| crystal | symmetry | system | method | result |
|---|---|---|---|---|
| Au4 Ga1 Pt2 Sn5 | P1, No. 1 | distant dopant pair | HSE | density of states within about 0.4 eV of the Fermi level 0.306 states/eV per atom |
| CaPb2Br6 | - | Se substituting for Br (next to 3 Pb) in a sheet, 1 in 18 | r2SCAN+rVV10 | net spin moment of the cell 1 μB; largest spin moment on one atom 0.433 μB |